Formula	Space group	Method	Longest distance from Ni to its first shell of neighbours [Å]
ZrNiGe	Pnma	DFT-r2SCAN	3.121